Crystal, Space group, Method, Result
ReK₂Br₂Cl₄, C2/m, r2SCAN+rVV10, absolute value of eQV_zz/h at the rhenium nucleus 357 MHz; highest Re NQR frequency 107 MHz; principal component of the electric field gradient at the bromine site 30.7 ×10²¹ V/m²; electric field gradient asymmetry η at the bromine nucleus 0.02; absolute value of eQV_zz/h at the bromine nucleus 230 MHz; highest Br NQR frequency 115 MHz
CuAu5Al, Cmcm, r²SCAN, absolute value of eQV_zz/h at the aluminum nucleus 10.5 MHz; highest Al NQR frequency 3.05 MHz
CsHIBr, Pm, r2SCAN+rVV10, absolute value of eQV_zz/h at the hydrogen nucleus 0.039 MHz; highest H NQR frequency 0.029 MHz; principal component of the electric field gradient at the iodine site 30.9 ×10²¹ V/m²; electric field gradient asymmetry η at the iodine nucleus 0.04; absolute value of eQV_zz/h at the iodine nucleus 514 MHz; highest I NQR frequency 154 MHz
GdTaO4, I41/a, r²SCAN, absolute value of eQV_zz/h at the tantalum nucleus 1537 MHz; highest Ta NQR frequency 329 MHz; principal component of the electric field gradient at the oxygen site 1.43 ×10²¹ V/m²; electric field gradient asymmetry η at the oxygen nucleus 0.20; absolute value of eQV_zz/h at the oxygen nucleus 0.885 MHz; highest O NQR frequency 0.263 MHz
LuAl3(BO3)4, R32, r²SCAN, absolute value of eQV_zz/h at the aluminum nucleus 1.28 MHz; highest Al NQR frequency 0.383 MHz
ZrHf₂Mg₂, I4/mmm, r²SCAN, absolute value of eQV_zz/h at the hafnium nucleus 700 MHz; highest Hf NQR frequency 150 MHz; principal component of the electric field gradient at the zirconium site -2.58 ×10²¹ V/m²; electric field gradient asymmetry η at the zirconium nucleus 0.00; absolute value of eQV_zz/h at the zirconium nucleus 11.0 MHz; highest Zr NQR frequency 3.29 MHz
C₃₂H₁₆Cl₂GeN₈, P1̄, r2SCAN+rVV10, absolute value of eQV_zz/h at the chlorine nucleus 32.6 MHz; highest Cl NQR frequency 16.3 MHz
LaCuAg, C2/m, r²SCAN, absolute value of eQV_zz/h at the copper nucleus 31.8 MHz; highest Cu NQR frequency 17.1 MHz; principal component of the electric field gradient at the silver site -3.53 ×10²¹ V/m²; electric field gradient asymmetry η at the silver nucleus 0.29
AlZnCu₄TiSc, P4/mmm, r²SCAN, absolute value of eQV_zz/h at the aluminum nucleus 1.38 MHz; highest Al NQR frequency 0.413 MHz
C7H9CuNO7P2, P-1, r2SCAN+rVV10, absolute value of eQV_zz/h at the copper nucleus 63.0 MHz; highest Cu NQR frequency 31.5 MHz
USr₂Rb₂O₆, C2/m, r²SCAN, absolute value of eQV_zz/h at the strontium nucleus 66.6 MHz; highest Sr NQR frequency 11.1 MHz; principal component of the electric field gradient at the uranium site 35.8 ×10²¹ V/m²; electric field gradient asymmetry η at the uranium nucleus 0.34
Al₂CaSrSi₂N₆, P1, r²SCAN, absolute value of eQV_zz/h at the calcium nucleus 2.30 MHz; highest Ca NQR frequency 0.492 MHz
Ta₂MnTe₄, C2/m, r²SCAN, absolute value of eQV_zz/h at the tantalum nucleus 521 MHz; highest Ta NQR frequency 110 MHz
Sr2CoO3Cl, P21/m, r2SCAN+U, absolute value of eQV_zz/h at the chlorine nucleus 1.06 MHz; highest Cl NQR frequency 0.535 MHz
AlLa₂Si₂, P4/mbm, r²SCAN, absolute value of eQV_zz/h at the aluminum nucleus 6.10 MHz; highest Al NQR frequency 1.83 MHz; principal component of the electric field gradient at the silicon site -3.98 ×10²¹ V/m²; electric field gradient asymmetry η at the silicon nucleus 0.09
PaSr₂CsO₅, Immm, r²SCAN, absolute value of eQV_zz/h at the strontium nucleus 49.0 MHz; highest Sr NQR frequency 8.16 MHz; principal component of the electric field gradient at the protactinium site -33.0 ×10²¹ V/m²; electric field gradient asymmetry η at the protactinium nucleus 0.81